r2SCAN gives V_Hf^{0} in HfZr5N3 (space group Cmmm, No. 65) (cell size N_atoms = 36) a N(E) within ~0.4 eV of EF of 0.534 states/eV per atom.
BEEF-vdW gives TaNbRu4Co2 (space group P4/mmm, No. 123) a N(E) within ~0.4 eV of EF of 1.089 states/eV per atom.
HSEsol predicts that Ga_Pt in A15 V3Pt (substituted fraction x = 1/8) has a N(E) within ~0.4 eV of EF of 0.644 states/eV per atom.
r2SCAN+rVV10 gives a neutral Sc-on-Ga antisite (site 1 of 2) in Sc4AuGa3 (space group P4/mmm) (32-atom cell) a N(E) within ~0.4 eV of EF of 0.722 states/eV per atom.
HSE06 predicts that As_Bi in LaAu9Bi2 (space group C2/m, No. 12) (substituted fraction x = 1/6) has a N(E) within ~0.4 eV of EF of 0.345 states/eV per atom.
PBEsol gives Pd_Pt in CaLaPt4 (space group F-43m, No. 216) (substituted fraction x = 1/16) a N(E) within ~0.4 eV of EF of 0.580 states/eV per atom.
r2SCAN+rVV10 predicts that Hf_Sc in Sc2ZrCo3 (space group P4/mmm, No. 123) (substituted fraction x = 1/8) has a N(E) within ~0.4 eV of EF of 0.403 states/eV per atom, a degree of spin polarisation around EF of 42.60 %, a net spin magnetization integrated over the cell of 6.378 μ_B and a max. atomic spin moment ms of 1.237 μ_B.
rVV10 gives Ta2W4PS9Se2 (space group P1, No. 1) (middle dopant pair) a N(E) within ~0.4 eV of EF of 0.445 states/eV per atom and an E_int of the pair (< 0 for attraction) of 0.003 eV.